* O6SbScZn2 in R3, no. 146, +2.4% [0001] uniaxial strain: HSE06 calculated direct band gap 4.420 eV
* GeSi5N8 in F-43m, at 6 GPa: evGW0@r²SCAN calculated direct band gap 5.281 eV
* K2O6OsSr in Fm-3m, no. 225: DD-RSH-CAM calculated direct band gap 2.846 eV
* AlB2N3 in I-4m2, no. 119, pressurized to 6 GPa: HSE06 calculated direct band gap 5.078 eV
* α-MgO4S: HSE06 calculated direct band gap 7.828 eV
* AlBNP in Pmc21, no. 26, biaxial ε_∥ = -1.5%, (100) plane: PBE0 calculated direct band gap 2.464 eV
* CuIn3P2Se2 in P-4m2, no. 115: B3LYP calculated direct band gap 1.097 eV
* KRbSe5 in Cm, no. 8: AM05+SOC calculated direct band gap 0.854 eV
* chalcopyrite CdP2Sn in I-42d, no. 122: PBEsol calculated direct band gap 0.361 eV; vs experiment: band gap = 1.17 eV (chalcopyrite, direct, lowest interband transition A)
* CsRbSe4Y2 in P-6m2, no. 187: DD-PBE0 calculated direct band gap 3.962 eV
* B2 BaTe, biaxial ε_∥ = -1%, (001) plane: TASK calculated direct band gap 2.273 eV
* BC4CuN4 in P-43m, no. 215, biaxial ε_∥ = +1.2%, (111) plane: N12 calculated direct band gap 3.526 eV
* Mg6PbO8 in Fm-3m: HSE06 calculated direct band gap 3.827 eV
* Cd2PbSTe2 in P3m1, no. 156, same cell size and shape as Cd2HgSTe2: MS-PBEl calculated direct band gap 1.270 eV
* T-NbO4Y: r²SCANh calculated direct band gap 5.493 eV; vs experiment: NbO4Y (C2/c): optical gap = 4.1 eV (absorbance spectrum)
* Mo3SSe7W in Pm, no. 6: HSE06 calculated direct band gap 1.580 eV
* IInSe in C2/m, no. 12: DD-r²SCANH calculated direct band gap 2.885 eV
* Ruddlesden-Popper Ba2O4Sn: sX-LDA calculated direct band gap 4.466 eV
* AlN5Sc2Y2 in R3m, no. 160, -2% [1-100] uniaxial strain: CAM-B3LYP+SOC calculated direct band gap 4.891 eV, E_strain 4.490 meV atom⁻¹, uniaxial stress σ (positive in tension) -6.155 GPa
* ordered Mg0.5Hg0.5S in R-3m, no. 166: DD-RSH-CAM calculated direct band gap 3.447 eV
* CdCsI6Y in P312, no. 149: LDA calculated direct band gap 2.388 eV
* S3Zr in P21/m, no. 11: GFN1-xTB (tight binding) (remark: doubtful: it relaxed to a cell whose proportions differ from the given one's by over 8%) calculated direct band gap 1.183 eV; vs experiment: smallest direct gap = 2.57 eV (ZrSe3 type, single crystal, E perpendicular to b, optical absorption)
* ordered AlP0.5As0.5 in P-4m2, no. 115: LDA calculated direct band gap 1.346 eV
* O3TiZn in Cmc21, no. 36, +1.5% [010] uniaxial strain: DD-RSH-CAM calculated direct band gap 5.252 eV; vs experiment: unstrained O3TiZn (R-3): band gap = 3.06 eV